DFT results

Compound	Space group	Method	Calculated band-gap energy [eV]
Ca5Mn8O13	R3m, #160	DFT-HSE06	3.1